Computed values

Ca2YPaN4 in P2/m
functional: HSE
theoretical energy gap: 2.18 eV

terbium rhodium germanide (TbRh2Ge2) in I4/mmm, No. 139
functional: r²SCAN
remark: 4f levels left out
theoretical energy gap: 0.00 eV